DFT results

## BaMg2In3 (P63/mmc)
r2SCAN results
nearest neighbours (Mg–In): 2.97 Å
nearest neighbours (Ba–In): 3.58 Å

## Y₂Mg₃In (Fmmm)
r2SCAN results
nearest neighbours (Mg–In): 2.89 Å
nearest neighbours (Y–In): 3.38 Å
nearest neighbours (Y–Mg): 3.39 Å

## Ba₂Sr₄Bi₃O₂ (I4/mmm)
r2SCAN+rVV10 results
nearest neighbours (Ba–O): 2.56 Å
nearest neighbours (Sr–O): 2.58 Å
nearest neighbours (Sr–Bi): 3.41 Å

## disodium rhodizonate (NaC₃O₃)
r2SCAN results
nearest neighbours (C–O): 1.24 Å
nearest neighbours (Na–O): 2.45 Å

## Au5Si2Bi2 (P-1)
r2SCAN results
nearest neighbours (Au–Si): 2.40 Å
nearest neighbours (Au–Bi): 3.06 Å

## LaPt₂Au₄ (I4/mmm)
r2SCAN results
nearest neighbours (Pt–Pt): 2.74 Å
nearest neighbours (Au–Au): 2.76 Å
nearest neighbours (La–Au): 2.99 Å

## Co₃ZnB₂ (C2/m)
r2SCAN results
nearest neighbours (B–B): 1.89 Å
nearest neighbours (Co–B): 2.00 Å
nearest neighbours (Zn–B): 2.50 Å

## Li₄VI₆F (Cm)
r2SCAN+U+rVV10 results
nearest neighbours (Li–F): 1.86 Å
nearest neighbours (V–I): 2.75 Å

## Ni(BF₄)₂ (C2/c)
r2SCAN+U+rVV10 results
nearest neighbours (B–F): 1.34 Å
nearest neighbours (Ni–F): 1.99 Å

## Tc₆PdPt (P-6m2)
r2SCAN results
nearest neighbours (Tc–Tc): 2.60 Å
nearest neighbours (Tc–Pd): 2.75 Å
nearest neighbours (Tc–Pt): 2.75 Å

## ScZr2Ni (P4mm)
r2SCAN results
nearest neighbours (Zr–Ni): 2.75 Å
nearest neighbours (Sc–Ni): 2.77 Å
nearest neighbours (Zr–Zr): 3.14 Å

## Ti₂VB₂ (Immm)
r2SCAN results
nearest neighbours (B–B): 1.78 Å
nearest neighbours (V–B): 2.20 Å
nearest neighbours (Ti–B): 2.37 Å

## CrTaO4 (P21/c)
r2SCAN+U results
nearest neighbours (Ta–O): 1.95 Å
nearest neighbours (Cr–O): 1.99 Å

## Sc₂OBr₂ (C2/m)
r2SCAN+rVV10 results
nearest neighbours (Sc–O): 2.05 Å
nearest neighbours (Sc–Br): 2.74 Å

## CuF3 (P6322)
r2SCAN results
nearest neighbours (Cu–F): 1.89 Å

## UNiB₄ (I4/mmm)
r2SCAN results
nearest neighbours (B–B): 1.67 Å
nearest neighbours (Ni–B): 2.08 Å
nearest neighbours (U–B): 2.75 Å

## Sc₅Co₂Cu (I4/mcm)
r2SCAN results
nearest neighbours (Sc–Co): 2.62 Å
nearest neighbours (Sc–Cu): 2.91 Å

## Fe₄PdPt₃ (Pmmm)
r2SCAN results
nearest neighbours (Fe–Pt): 2.67 Å
nearest neighbours (Fe–Pd): 2.68 Å

## AgCrTiS4 (P2)
r2SCAN results
nearest neighbours (Ti–S): 2.38 Å
nearest neighbours (Cr–S): 2.40 Å
nearest neighbours (Ag–S): 2.61 Å

## ScCoIn (Pnma)
r2SCAN results
nearest neighbours (Co–In): 2.61 Å
nearest neighbours (Sc–Co): 2.67 Å

## Ba₃Sr₅Cu₆Co₂O₂₄ (Cm)
r2SCAN results
nearest neighbours (Co–O): 1.74 Å
nearest neighbours (Cu–O): 1.82 Å
nearest neighbours (Sr–O): 2.59 Å
nearest neighbours (Ba–O): 2.70 Å

## SmNiB4 (I4/mmm)
r2SCAN results
nearest neighbours (B–B): 1.71 Å
nearest neighbours (Ni–B): 2.09 Å
nearest neighbours (Sm–B): 2.79 Å

## Ac₅GaTe₈ (I-4)
r2SCAN+rVV10 results
nearest neighbours (Ga–Te): 3.33 Å
nearest neighbours (Ac–Te): 3.34 Å

## ScTiPt₆ (P4/mmm)
r2SCAN results
nearest neighbours (Pt–Pt): 2.75 Å
nearest neighbours (Ti–Pt): 2.75 Å
nearest neighbours (Sc–Pt): 2.79 Å

## CeMn₂Ge₄O₁₂ (P4/nbm)
r2SCAN+U results
nearest neighbours (Ge–O): 1.74 Å
nearest neighbours (Mn–O): 2.13 Å
nearest neighbours (Ce–O): 2.35 Å

## Li₄TcH₆ (C2/c)
r2SCAN results
nearest neighbours (Tc–H): 1.77 Å
nearest neighbours (Li–H): 1.98 Å

## KCdAcBr₆ (P-31c)
r2SCAN+rVV10 results
nearest neighbours (Cd–Br): 2.79 Å
nearest neighbours (Ac–Br): 3.04 Å
nearest neighbours (K–Br): 3.23 Å

## Cs₃HClF (P2₁/m)
r2SCAN+rVV10 results
nearest neighbours (Cs–F): 2.75 Å
nearest neighbours (Cs–H): 2.97 Å
nearest neighbours (Cs–Cl): 3.47 Å

## MoCrC (P21/c)
r2SCAN results
nearest neighbours (Cr–C): 2.01 Å
nearest neighbours (Mo–C): 2.08 Å

## C₆H₁₄Cl₄N₄ (Pnnm)
r2SCAN+rVV10 results
nearest neighbours (H–N): 1.04 Å
nearest neighbours (C–H): 1.08 Å
nearest neighbours (C–C): 1.38 Å
nearest neighbours (H–Cl): 2.01 Å

## Zr2Re (P42/mnm)
r2SCAN results
nearest neighbours (Re–Re): 2.59 Å
nearest neighbours (Zr–Zr): 2.73 Å

## C₆H₈BaO₁₀S₂ (P-1)
r2SCAN+rVV10 results
nearest neighbours (H–O): 0.97 Å
nearest neighbours (H–C): 1.08 Å
nearest neighbours (C–O): 1.34 Å
nearest neighbours (C–C): 1.39 Å
nearest neighbours (O–S): 1.45 Å
nearest neighbours (Ba–O): 2.70 Å